At the r²SCAN level, rhombohedral Li$_4$IrGa$_2$ (R-3m, #166) shows a r2SCAN full-QHA average linear CTE at room temperature of 30.7 ppm/K, a percentage of the positive CTE contribution offset by negative-Grüneisen modes at room temperature (r2SCAN) of 0.00 % and a tensile modulus × squared mean CLTE (300 K, r2SCAN) of 47.9 J/(m³ K²). According to r²SCAN, Cu5Sn (F-43m) has a r2SCAN full-QHA average linear CTE at room temperature of 28.8 ppm/K and a percentage of the positive CTE contribution offset by negative-Grüneisen modes at room temperature (r2SCAN) of 0.00 %. At the r²SCAN level, monoclinic aluminum orthoniobate (C2/m, #12) shows a r2SCAN full-QHA average linear CTE at room temperature of 3.5 ppm/K, a percentage of the positive CTE contribution offset by negative-Grüneisen modes at room temperature (r2SCAN) of 15 %, a minimum principal CTE α$_{min}$ at room temperature (r2SCAN) of 2.5 ppm/K, a maximum directional CTE α$_{max}$ (r2SCAN, 300 K) of 4.8 ppm/K, a spread of the three axial thermal expansion coefficients at room temperature (r2SCAN) of 2.3 ppm/K and a lowest axial thermal expansion coefficient α$_{min}$ at room temperature from r²SCAN of 2.5 ppm/K. According to r²SCAN, tetragonal CrNi (P4/mmm, #123) has a r2SCAN full-QHA average linear CTE at room temperature of 12.4 ppm/K and a percentage of the positive CTE contribution offset by negative-Grüneisen modes at room temperature (r2SCAN) of 0.00 %. At the r²SCAN level, cubic NiCd (Fd-3m, #227) shows a r2SCAN full-QHA average linear CTE at room temperature of 17.6 ppm/K and a percentage of the positive CTE contribution offset by negative-Grüneisen modes at room temperature (r2SCAN) of 0.00 %. According to r²SCAN, trigonal Li$_3$Ag$_2$F$_4$ (P-3m1, #164) has a r2SCAN full-QHA average linear CTE at room temperature of 39.4 ppm/K, a percentage of the positive CTE contribution offset by negative-Grüneisen modes at room temperature (r2SCAN) of 0.00 % and a tensile modulus × squared mean CLTE (300 K, r2SCAN) of 87.2 J/(m³ K²). According to r²SCAN, monoclinic LaTaO$_4$ (lanthanum orthotantalate) (C2/c, #15) has a r2SCAN full-QHA average linear CTE at room temperature of 11.3 ppm/K, a percentage of the positive CTE contribution offset by negative-Grüneisen modes at room temperature (r2SCAN) of 0.00 %, a minimum principal CTE α$_{min}$ at room temperature (r2SCAN) of -8.0 ppm/K, a maximum directional CTE α$_{max}$ (r2SCAN, 300 K) of 21.5 ppm/K and a lowest axial thermal expansion coefficient α$_{min}$ at room temperature from r²SCAN of -8.0 ppm/K. Measurements on LaTaO4 (layered perovskite) find a linear thermal expansion coefficient of 5.33 10⁻⁶/K (dilatometry). According to r²SCAN, monoclinic SrCu$_4$Zn$_2$ (P2$_1$/c, #14) has a r2SCAN full-QHA average linear CTE at room temperature of 23.0 ppm/K and a percentage of the positive CTE contribution offset by negative-Grüneisen modes at room temperature (r2SCAN) of 0.00 %. At the r²SCAN level, rhombohedral Al$_2$WN$_4$ (R-3, #148) shows a r2SCAN full-QHA average linear CTE at room temperature of 0.9 ppm/K and a percentage of the positive CTE contribution offset by negative-Grüneisen modes at room temperature (r2SCAN) of 50 %. According to r²SCAN, Be2GeO4 (R-3) has a r2SCAN full-QHA average linear CTE at room temperature of 3.1 ppm/K, a percentage of the positive CTE contribution offset by negative-Grüneisen modes at room temperature (r2SCAN) of 7 %, a minimum principal CTE α$_{min}$ at room temperature (r2SCAN) of 2.6 ppm/K and a maximum directional CTE α$_{max}$ (r2SCAN, 300 K) of 3.8 ppm/K. According to r²SCAN, HgAl2SiSb4 (I-42m) has a r2SCAN full-QHA average linear CTE at room temperature of 6.3 ppm/K and a percentage of the positive CTE contribution offset by negative-Grüneisen modes at room temperature (r2SCAN) of 12 %. According to r²SCAN, rhombohedral ScV(BO$_3$)$_2$ (R-3, #148) has a r2SCAN full-QHA average linear CTE at room temperature of 5.2 ppm/K and a percentage of the positive CTE contribution offset by negative-Grüneisen modes at room temperature (r2SCAN) of 1 %.